Simulation summary

Q: What does r2SCAN with semicore states give for an In atom (bonded to 4 O at 2.01 to 2.07 Å) in amorphous InGaZnO4 of low density (4.75 g/cm³) (defect-free, quenched sample 2) (remark: such values missed their lab check, which had only other elements; a learned potential made the glass)?
A: The ¹¹⁵In C_Q is 283 MHz.